DFT results

crystal	case	method	remark	C_Q(¹⁷O) [MHz]
amorphous In-Zn oxide (In:Zn = 1:5)	O atom (bonded to 4 Zn; 3.30 Å from the defect) at an O vacancy with one H 3.5 Å away (charge -1; as H on metal; the missing O was bonded to 1 In and 3 Zn; the metals nearest to the vacant site are In at 1.6 Å, Zn at 1.9 Å, Zn at 2.6 Å, Zn at 2.6 Å and Zn at 3.0 Å)	HSE06 on r²SCAN geometries	such values missed their lab check; a learned potential made the glass; metals trap two of the electrons, and in HSE06 such forms are almost never as stable as charge +1; includes a lasting rearrangement of the glass	2.97